Simulation summary

- ZnSc2(SeO3)4 in Pc: r2SCAN meta-GGA K/μ 1.82, longitudinal speed of sound 4.29 km s⁻¹, shear-wave speed cs 2.42 km s⁻¹, Debye velocity 2.69 km s⁻¹, characteristic Debye temperature Θ 323 K, κph,min 0.83 W/(m K)